rev-vdW-DF2//r²SCAN+rVV10 gives the reaction O-H* + Mo(NtBu)2(NMe2)2 → O-Mo(NtBu)(NHtBu)(NMe2)2* (Mo(NtBu)2(NMe2)2 = bis(tert-butylimido)bis(dimethylamido)molybdenum) on amorphous SiO2 film surface with an areal OH density of 4.1/nm² (in-plane cell area 1.45 nm²) (remark: r2SCAN+rVV10 missed its lab check on barriers; a lower path may exist; one patch of a glass that a learned potential made; the adsorbed and transition states count from slightly different forms of the surface; the reference surface relaxed to a lower form; the slab has a lower form) an activation barrier (from the adsorbed state) of 0.09 eV.

optB88-vdW//r²SCAN+rVV10 gives the reaction [C4H9S]* + Mo(NtBu)2(NMe2)2 → NMe2* + [C4H9S]Mo(NtBu)2(NMe2) (Mo(NtBu)2(NMe2)2 = bis(tert-butylimido)bis(dimethylamido)molybdenum) at a full inhibitor layer of butanethiol (bound by BuSH → C4H9S* + ½ H2; 5.6 per nm²), less one molecule per cell, on TiN (100), bare (in-plane cell area 1.78 nm²) (remark: not checked against measurements; from a constrained structure, not a true saddle; its electronic state is in doubt; the reference layer relaxed to a lower form) an activation barrier (from the adsorbed state) of 6.10 eV.

HSE06-D3(BJ)//r²SCAN+rVV10 predicts that the reaction H* + H* → H2(g) (recombinative desorption; both atoms leave one Ge atom) with both atoms from the first of two neighbouring top atoms that aren't dimerised (GeH-H and GeH-H) on H/Si(001)-(2×1) (in-plane supercell area 2.36 nm²) (remark: r2SCAN+rVV10 missed its lab check on barriers) has an activation barrier of 1.73 eV and a reverse barrier (from the adsorbed products) of 0.63 eV.

RPBE//r²SCAN+rVV10 predicts that the reaction GeH3* → GeH2* + H* (decomposition of an adsorbed fragment; the group's H moves to a surface Si atom that is two bonds from its site, and its Ge atom bonds to a surface Si atom that is three or more bonds from its site) at the two atoms of one dimer (Si-GeH3 and Si-H) on otherwise bare Si(001)-(2×1) with one Ge atom immediately beneath the site (in-plane supercell area 2.36 nm²) (remark: r2SCAN+rVV10 missed its lab check on barriers; a lower path may exist; other bonds change too; the saddle covers only part of the step; the saddle may be that of another motion) has an activation barrier of 1.19 eV.

ωB97M-V//r²SCAN+rVV10 with a CCSD(T) cluster correction predicts that the reaction SiH3* + H* → SiH2* + H2(g) (elimination from an adsorbed fragment; the group's H leaves with the other site's H, and its Si atom bonds to that site) at an atom of a step's edge and a top atom bonded to it (Si-SiH3 and C-H) on 4H-SiC(000-1) with single-bilayer steps and hydrogen passivation everywhere but the reaction site (in-plane supercell area 2.62 nm²) (remark: not checked against measurements) has an activation barrier of 4.11 eV and a reverse barrier (from the adsorbed products) of 1.99 eV.

ωB97M-V//r²SCAN+rVV10 gives the reaction O-H* + Hf(NMe2)4 → O-Hf(NMe2)3* + HNMe2 (first ligand exchange) on hydroxylated monoclinic HfO2(-111), with 2.3 terminal OH and 2.3 bridging OH per nm² (1.31 nm² cell) (remark: r2SCAN+rVV10 missed its lab check on barriers) an activation barrier (from the adsorbed state) of 0.12 eV, a transition-state energy (relative to the separated reactants) of -3.22 eV and a reverse barrier (from the adsorbed products) of 0.40 eV.

ωB97M-V//r²SCAN+rVV10 gives the etch step (*Ge)2(*GeH)Ge(SH) + HF(g) + HF(g) → (*Ge)2(*GeH)GeF + HF(g) + H2S(g) (HF replacing SH, with a second HF as the proton's relay) on Ge(100)-(2×1) with one SH and one H on each dimer, all SH on the same side of the dimer row (at a site where one Ge atom starts bonded to S at 2.26, Ge at 2.45, Ge at 2.46, Ge at 2.50 Å, 1.28 nm² cell) (remark: r2SCAN+rVV10 missed its lab check on barriers) an activation barrier (from the adsorbed state) of 0.93 eV, a transition-state energy (relative to the separated reactants) of 0.18 eV, a reverse barrier (from the adsorbed products) of 0.76 eV and an overall barrier (largest rise from any state to a later one, desorption included) of 0.93 eV.

r²SCAN+rVV10 predicts that the reaction GeH4(g) → GeH3* + H* (dissociative adsorption; GeH3 goes to the Ge atom and H to the Sn atom) at the two atoms of one dimer (bare Ge and bare Sn) on Ge(001)-(2×1):H surface, apart from the reacting sites (in-plane supercell area 2.56 nm²) (remark: this method missed its lab check on barriers) has an activation barrier (from the adsorbed state) of 1.02 eV, a transition-state energy (relative to the separated reactants) of 0.64 eV and an overall barrier (largest rise from any state to a later one) of 1.02 eV.